Simulation summary

a Si vacancy with added 3 H near the interface of Si3N4 on Si(001), 1.2 Å into the Si from interface 1 / HSE (remark: one site in one model; includes a wider rearrangement of the stack; its rebonding leaves an atom further out short of a bond; a nearby site is lower; a lower state of another sort isn't counted; its depth differs with its charge; not checked against measurements) / binding energy (positive if bound) relative to 3 separate atoms of interstitial H 8.5 Å into the Si (Fermi level at the VBM of Si): 3.98 eV